MoSi2 in I4/mmm, C11b structure, under a constant hydrostatic pressure of 4 GPa, in tension along [100], other stresses relaxed, stress and strain counted from the hydrostatic state by RPBE => true tensile stress (at 1% tensile strain) 3.57 GPa, true tensile stress (at 2.5% tensile strain) 8.64 GPa, true tensile stress (at 5% tensile strain) 16.3 GPa, true tensile stress (at 7.5% tensile strain) 22.9 GPa, true tensile stress (at 10% tensile strain) 28.6 GPa, true tensile stress (at 12.5% tensile strain) 33.2 GPa
CH3O(ads) → CH3(ads) + O(ads) on Si-terminated PtSi(011) (axes b < a < c) by r2SCAN+rVV10//rev-vdW-DF2 (remark: not checked against measurements; the surface itself rearranges) => reaction energy (each species adsorbed separately) -0.66 eV
Ir(111) with adsorbed CH3CHCHC by rev-vdW-DF2 => net Bader charge on the adsorbate -0.37 e, work function change on adsorption (one adsorbate per 1.03 nm²) -0.63 eV, highest harmonic wavenumber of the adsorbate 3013 cm-1
the reaction CH3NC(CH3)NCH2* → CH3NC(CH3)NCH* + H* on Ru(0001) by rev-vdW-DF2 (remark: this method missed its lab check) => activation barrier from the adsorbed reactant 0.47 eV, energy of the transition state relative to the gas-phase reactant -2.94 eV
polar o-Hf0.5Zr0.5O2 co-doped on the cation sublattice with Lu (6.25%) and Ta (6.25%), stress-free, one quasi-random Hf14Zr14Lu2Ta2O64 cell, uniform polarization reversal with the polar and spacer layers swapping roles by HSE06 on r2SCAN+rVV10 geometries (remark: not checked against measurements; may be too low, as this method's own top may lie elsewhere; another path to the same state is lower) => switching barrier 40.5 meV per formula unit
[Ga(H2O)6]³⁺(aq) + H2NSO3⁻(aq) ⇌ [Ga(H2NSO3)(H2O)5]²⁺(aq) + H2O, ligand, in any protonation state: sulfamate by ωB97M-V/SMD//B3LYP-D4 with no outer waters (remark: this method missed its lab check; the method's mean absolute error on like measurements is 8.1 log units) => log10 of the binding constant at 25 °C 4.1, standard Gibbs energy of reaction at 25 °C -23.4 kJ/mol
gaseous CoH2Cl, name: chlorodihydridocobalt by B2GP-PLYP-D3(BJ)//ωB97X-D3(BJ) (remark: a ground state's spin is unsure; a species has a lower, rearranged form) => electronic energy of the quintet relative to the singlet 0.46 eV
tetragonal SrTiO3 in I4/mcm, Mg on Ti's site, charge -1, spin 1/2, about C1 symmetry, nucleus: Sr with 12 O at 2.61 to 2.92 Å, 2.61 Å from the atom with the most spin by PBEsol on HSE06 geometries (remark: this charge is never the stable one; some of the distortion may be the host's own; the isotropic part lacks core polarization) => isotropic ⁸⁷Sr hyperfine coupling a 2.73 MHz, axial ⁸⁷Sr hyperfine coupling b (A∥ = a + 2b) -0.24 MHz
monoclinic Ga2O3, substitutional C on the O site (C_O), on the O site with 3 Ga neighbours at a mean 1.91 Å, net spin 1 μB at charge +3 and 0 μB at charge +2, in a metastable form at charge +2 by r2SCAN + one-dimensional multiphonon theory with HSE06 coupling (remark: it has rearranged away from the named sites; one charge is never the lowest (negative U); a lower electronic state was found; the host also self-traps holes; the repulsion is overstated; such values missed their lab check badly, and real capture can be far faster) => direct multiphonon capture cross-section at 300 K (hole capture at charge +2) 1.9e-22 cm²
the reaction cyclo[CCHCHCHCHCH]* → CHCHCHCHCHC* on N/Ti-terminated TiN(100) by harmonic transition-state theory on RPBE//rev-vdW-DF2 => log10 of the forward rate constant in s⁻¹ (200 °C) -19.1, log10 of the forward rate constant in s⁻¹ (300 °C) -13.7, log10 of the forward rate constant in s⁻¹ (400 °C) -9.9, log10 of the backward rate constant in s⁻¹ (300 °C) 9.3
c-Si, Hf in an interstitial position (Hf_i), charge +1, spin 3/2, about Td symmetry, nucleus: Si with 4 Si at 2.32 to 2.46 Å and 1 Hf at 2.52 Å, 2.52 Å from the atom with the most spin, mean of 4 alike by r2SCAN on HSE06 geometries (remark: the isotropic part lacks core polarization) => isotropic ²⁹Si hyperfine coupling a -5.48 MHz, axial ²⁹Si hyperfine coupling b (A∥ = a + 2b) -1.07 MHz
wet-chemical oxidation of SiGe by aqueous peracetic acid as modeled at the Si-H bond of the Si(GeH3)(SiH3)2-H cluster, 3 further explicit waters, etchant at 1 mol/L, one-step oxidation by PBE0-D3(BJ)/SMD//B3LYP-D4 (remark: this method missed its lab check; B3LYP-D4 and ωB97M-V disagree, so the saddle may be misplaced) => Gibbs energy barrier at 25 °C (largest rise from the reactants or any minimum reached first) 110.9 kJ/mol, log10 of the Eyring rate per bond in s⁻¹ (25 °C, 1 mol/L of etchant) -6.6
the gas-phase reaction Ir(CO)4 → Ir(CO)3 + CO by PBE0-D3(BJ) => Ir-C distance to the leaving ligand in the reactant 1.915 Å, total Wiberg-Mayer bond order to the leaving ligand 0.83, relaxed force constant of the bond that breaks 304 N/m, Bader charge on the leaving ligand in the reactant -0.15 e, electronic dissociation energy to unrelaxed fragments 181 kJ/mol
x = 1.75 composition of a-SiOₓ modeled by Si40O70, reaction Si-O + NH3 → Si-NH2 + H-O of one molecule with one Si-O bond, at one 1.63 Å bond picked as typical, with the attacked Si bonded to 3 O and 1 Si, and the leaving O to 2 Si at an angle of 147° to the bond by rev-vdW-DF2 on r2SCAN+rVV10 geometries (remark: the same calculation in r2SCAN+rVV10 missed its lab check on reaction energies; the glass is a bond-switching model; other bonds change too; the attacked bond doesn't fully break) => reaction energy (from the free gas and the empty glass, negative if favourable) 1.02 eV
wet-chemical oxidation of the silicon–germanium bond in SiH2(OH)–GeH3 (SiGe cluster model) by aqueous peracetic acid, 3 further explicit waters, etchant at 1 mol/L, multistep oxidation by PBE0-D3(BJ)/SMD//B3LYP-D4 (remark: this method missed its lab check; ωB97M-V's barriers for Ge and SiGe are far above those from measured etch rates) => Gibbs energy barrier at 25 °C (largest rise from the reactants or any minimum reached first) 69.8 kJ/mol, log10 of the Eyring rate per bond in s⁻¹ (25 °C, 1 mol/L of etchant) 0.6
Cl_O in the W(110)/a-Al2O3/W(110) stack with 6.2 excess O per nm², 1.8 Å from the electrode's outer plane at interface 1, at a site bonded to 1 Al + 3 W, 8.8×10¹³ per cm² by r2SCAN (remark: one site in one model; the defect moves or rebonds away from this site; includes a wider rearrangement of the stack; another form of the defect shifts it differently; only its sign was checked against measurements) => shift of the electron barrier (positive if the effective work function rises) 0.78 eV
CuAu-ordered GaAlAs2, N in an interstitial position (N_i), an ordered alloy by DD-RSH-CAM (remark: a lower state may be missing; this method missed its lab check on levels) => emission width at 300 K (hole capture at charge -1) 0.40 eV
H interstitial in amorphous In-Ga-Zn-O (In:Ga:Zn = 1:1:2), 162-atom sample no. 4 by HSE06 + transition-state theory with r2SCAN prefactors (remark: a learned potential made the glass; the activation energy is too high, to judge by measurements) => log10 of the defect's diffusivity in cm²/s (charge +1, at 100 °C) -21.6, log10 of the defect's diffusivity in cm²/s (charge +1, at 200 °C) -17.3, log10 of the defect's diffusivity in cm²/s (charge +1, at 300 °C) -14.6, log10 of the defect's diffusivity in cm²/s (charge +1, at 400 °C) -12.6
InGaZnO4 in P2/m, interstitial Ga (Ga_i), with its cations ordered, net spin 1 μB at charge +2 and 0 μB at charge +1, in a metastable form at charge +1 by HSE06 + one-dimensional multiphonon theory (remark: one charge is never the lowest (negative U); the same atoms are lower as another defect; from an extrapolated curve; near or past the s-wave limit, so it only shows fast capture; such values missed their lab check badly, and real capture can be far faster) => direct multiphonon capture cross-section at 300 K (electron capture at charge +2) 1.5e-12 cm², direct multiphonon capture cross-section at 150 K (electron capture at charge +2) 2.5e-12 cm², direct multiphonon capture cross-section at 450 K (electron capture at charge +2) 1.2e-12 cm², direct multiphonon capture coefficient at 300 K (electron capture at charge +2) 3.6e-05 cm³/s, activation energy of the capture cross-section near 300 K (electron capture at charge +2) -0.02 eV
gaseous Zr(allyl)Cl2, name: (allyl)dichlorozirconium by ωB97M-V//ωB97X-D3(BJ) (remark: not checked against measurements) => adiabatic ionization energy 6.88 eV
L12 TiRh3 by r2SCAN (remark: not checked against measurements) => Fermi surface area summed over both spins 43.0 Å⁻², mean Fermi velocity 5.57 ×10⁵ m/s, density of states at the Fermi level 0.817 states/(eV atom)
Si-Si scission by HF2⁻(aq) (Si model cluster: SiH2(OH)-SiH2SiH3), 3 further explicit waters, etchant at 1 mol/L, associative path by ωB97M-V/C-PCM//B3LYP-D4 (remark: this method missed its lab check) => Gibbs energy of the reactant complex relative to the separated reactants (25 °C) 24.6 kJ/mol, Gibbs energy of the first transition state relative to the separated reactants (Si-F forms, 25 °C) 47.1 kJ/mol, Gibbs energy of the first intermediate relative to the separated reactants (adduct, 25 °C) 27.3 kJ/mol, Gibbs energy of the second transition state relative to the separated reactants (Si-Si breaks, 25 °C) 53.4 kJ/mol, Gibbs energy of the second intermediate relative to the separated reactants (with the bond broken and a new group on the center, 25 °C) 36.9 kJ/mol, Gibbs energy of the third transition state relative to the separated reactants (2 H transfers, 25 °C) 46.1 kJ/mol
monoclinic HfO2 in P21/c, La on Hf's site, net spin 3 μB at charge +2 and 2 μB at charge +1 by HISS (remark: the same atoms are lower as another defect; from an extrapolated curve; such values missed their lab check) => relaxation energy (charge +2, from the geometry of charge +1) 1.35 eV, Huang Rhys factor (charge +2, from the geometry of charge +1) 44
gas-phase DEA pathway of PH2(CF3) with PH2⁻ as the ionic fragment and CF3 as the neutral fragment by ωB97M-V//ωB97X-D3(BJ) (remark: not checked against measurements) => thermochemical threshold energy at 0 K 1.93 eV